Crystal & Symmetry & Case & Functional & Remark & Result \\
\hline
indium gallium zinc oxide & R3m & N substituting for O (NO), ordered model, O site with 3 Ga and 1 Zn neighbors, q = -1, defect density 1e20 cm⁻³, without phonon-carrier scattering & r2SCAN + T-matrix and Boltzmann transport & this method missed its lab check on dopants that give free carriers; the defect's scattering is probably a little low; the real, disordered material conducts heat much less well & c-axis lattice thermal conductivity κL at 300 K 16.6 W/(m K) \\
4H-SiC & P63mc & interstitial N, 4H polytype, charge -1, no free-carrier scattering, averaged over directions & PBEsol (partly with r2SCAN force constants) + T-matrix and Boltzmann transport & the same calculation in r2SCAN missed its lab check on dopants that give free carriers; the defect's scattering is probably a little low; rough, as it's largely extrapolated to long waves; from a small supercell, whose images affect the defect strongly & phonon heat conductivity for 1 × 10²¹ defects per cubic centimeter at 300 K 54.9 W/(m K) \\